r²SCAN+rVV10 predicts that the reaction O-H* + TiBr4 → O-TiBr3* + HBr (first ligand exchange) on hydroxylated anatase TiO$_{2}$(001) (4.7 terminal OH nm⁻²) (periodic surface cell, 1.28 nm²) (remark: other bonds change too) has a ZPE shift of the forward reaction barrier, from the adsorbed state of -0.12 eV and a change in zero-point energy on adsorption, before reaction of 0.02 eV.
r²SCAN+rVV10 predicts that the etch step (*O)3Si(OH) + H2O(g) → (*O)2Si(OH)2 + *OH (H2O breaking the Si-O back bond, with a neighbouring group of the surface as the proton's relay) on α-quartz SiO$_{2}$(10$\bar{1}$0) with 7.6 vicinal silanols per 100 Å² (supercell cross-section 1.31 nm²) has a zero-point energy term ΔZPE in the reaction barrier from the adsorbed state of -0.07 eV, a zero-point vibrational energy (ZPVE) contribution to the transition state energy relative to isolated reactants of 0.03 eV, a change in zero-point energy upon adsorption, before reaction of 0.11 eV and a vibrational zero-point correction to the product energy with respect to the infinitely separated reactants of 0.13 eV.
r²SCAN+rVV10 gives the reaction H2O → OH* + H* (dissociative adsorption) on pristine Re(0001) surface (periodic surface cell, 1.05 nm²) a ZPE shift of the forward reaction barrier, from the adsorbed state of -0.19 eV, a zero-point vibrational energy (ZPVE) correction to the TS energy, relative to the separated reactants of -0.11 eV, a change in zero-point energy on adsorption, before reaction of 0.08 eV and a ΔE$_{ZPE}$ of the product state, referenced to the separated reactants of -0.02 eV.
r²SCAN+rVV10 predicts that the reaction Bi(CH3)3(g) → Bi(CH3)2* + CH3* (dissociative adsorption; Bi(CH3)2 goes to the As atom and CH3 to the Ga atom) at two bonded surface atoms (bare Ga and bare As) on clean GaAs(110) (1.35 nm² cell) has a ZPE shift of the forward reaction barrier, from the adsorbed state of -0.05 eV, a zero-point vibrational energy (ZPVE) correction to the TS energy, relative to the separated reactants of 0.00 eV, a change in zero-point energy on adsorption, before reaction of 0.04 eV and a ΔE$_{ZPE}$ of the product state, referenced to the separated reactants of 0.03 eV.